First-principles data

## ErNi4Ge12 (Im-3)
PBE results
ΔHf: -0.18 eV per atom

## HfFe5Sn2Ge2 (Cm)
r2SCAN results
remark: doubtful: it includes the strain energy of another functional's geometry
ΔHf: 0.05 eV per atom

## Se3Cl2 (P21/c), uniaxial ε_[100] = +2.4%, ε⊥ = 0
LDA results
elastic strain energy: 1.002 meV per atom
longitudinal stress in uniaxial tension (+) or compression (−): 0.666 GPa

## NbWSe4 (P-6m2)
r²SCAN+rVV10 results
volume per atom: 21.4 Å³ per atom

## Mg4SiGe (R-3m), +0.8% (0001) biaxial strain
PET-MAD-S 1.6 (machine-learned potential) results
volume per atom: 21.6 Å³ per atom

## Pb8S2Se5Te (Pm)
rev-vdW-DF2 results
mass density: 7.958 g/cm^3
avg. NN distance rNN: 3.030 Å
unit cell dimension a: 8.718 Å
lattice constant b: 4.361 Å
c-axis lattice parameter: 12.32 Å
angle between the a and c axes of the conventional cell: 90.02 °

## InGaS2, ultrathin sheet, lattice parameters set to InGaSe2 values
PBE results
electron effective mass m*: 0.21 m₀

## Nb3VS8 (Pmm2)
PBE+D3(BJ) results
density of states within about 0.4 eV of the Fermi energy: 0.582 states/eV per atom
spin polarisation in the vicinity of the Fermi level: -9.96 %
largest local spin magnetic moment μ_spin: 0.860 μB